Computed values

gas-phase dissociation Mo(O)Et → MoO + C2H5 by PBE0-D3(BJ)//ωB97X-D3(BJ) (remark: not checked against measurements) -> bond dissociation energy at 0 K 2.63 eV
gas-phase dissociation Sb(iPr)Cl2 → SbCl2 + iPr by r2SCAN-D4//ωB97X-D3(BJ) (remark: not checked against measurements) -> bond dissociation energy at 0 K 2.03 eV
BH2(PH3) → BH(PH3) + H (gas phase) by ωB97M-V//ωB97X-D3(BJ) (remark: not checked against measurements) -> bond dissociation energy at 0 K 4.22 eV
CHF2 → CHF + F (gas phase) by PBE0-D3(BJ)//ωB97X-D3(BJ) (remark: not checked against measurements) -> bond dissociation energy at 0 K 5.10 eV